First-principles data

| compound | system | theory | remark | result |
|---|---|---|---|---|
| reaction TiF(g) → Ti(g) + F(g) | - | r2SCAN-D4//ωB97X-D3(BJ) | not checked against measurements; a ground state's spin is unsure | bond dissociation energy D_0 6.57 eV |
| amorphous TiO$_{2}$ surface with an OH density of 4.1 nm⁻² | reaction [C2H3O2]* + MoO2Cl2 → Cl* + [C2H3O2]MoO2Cl* at a full inhibitor layer of acetic acid (bound by AcOH + OH* → C2H3O2* + H2O; 4.1 per nm²), less one molecule per cell,, surface cell area 1.46 nm² | optB88-vdW//r2SCAN+rVV10 | not checked against measurements; one patch of a glass that a learned potential made | energy change of reaction from isolated reactants to adsorbed products -0.64 eV |